compound	symmetry	experimental value	method	bulk modulus [GPa]
Ga₄Al₄N₇Sb	Cm	-	PET-OMat-S (machine-learned potential)	111
MgCd2CuO4	P3m1	-	MACE-MPA-0 (machine-learned potential)	94
ZrPbSi3Ge5	P1	-	PET-OMat-S (machine-learned potential)	54
zirconium hafnium oxide ZrHf₃O₈	P2/m	-	DFT-PBE	204
zinc-blende ZnSe	F-43m	bulk modulus = 64 GPa	DFT (LDA)	71
Y2Ga3Al2N7	R3m	-	PET-OMAD-S+D3(BJ) (machine-learned potential)	210
vanadium iron antimonide VFeSb	F4̄3m	-	PET-OMat-S (machine-learned potential)	150
Sn₂GeSi₅	Cm	-	PET-MAD-S 1.6 (machine-learned potential)	70
indium bromide InBr	Pm3̄m	-	DFT-PBEsol	28
intermetallic MnFe₂Co₉	P4/mmm	-	MEAM (force field)	204
sulvanite-type Cu₃TaTe₄	-	-	DFT-PBEsol	36
SnGeSi₂O₈	Imm2	-	MACE-MPA-0 (machine-learned potential)	230